When Bi$_{2}$MgO$_{4}$ (C2/m) (lattice parameters set to CdBi$_{2}$O$_{4}$ values) is calculated with r²SCAN (remark: doubtful), the m$_{e}$* is 0.54 m₀.
When FeMnSb2O8 (Cmmm) is calculated with HSE, the largest local magnetic moment (spin contribution) is 4.271 μ_B.
We ran N12 on In$_{3}$AuCu (P2/m) (lattice parameters set to PdAuIn$_{3}$ values) and found that its calculated E$_{gap}$ is 0.00 eV.
When YScN2 (C2/m) (-4.5% uniaxial strain along [010]) is calculated with HSE, the calculated E$_{gap}$ is 0.78 eV.
We ran GGA-PBEsol on PdCo$_{4}$ (R$\bar{3}$m) (spin-polarized, FM) and found that its unit cell dimension a is 2.536 Å, its lattice constant c is 30.64 Å, its crystallographic density D$_{x}$ is 9.986 g cm⁻³ and its mean nearest-neighbour distance is 2.436 Å.
When Pb$_{3}$MgSr$_{2}$ (Cm) is calculated with GGA-PBEsol, the formation energy is -0.43 eV per atom.
When ZnCdSSe (P6$_{3}$mc) (under biaxial strain of +2% in the (10$\bar{1}$0) plane) is calculated with HSE, the average volume per atom is 24.8 Å^3/atom.
When NiSb$_{4}$Te$_{7}$ (P$\bar{3}$m1) (pressurized to 8 GPa) is calculated with DFT-LDA, the calculated E$_{gap}$ is 0.00 eV.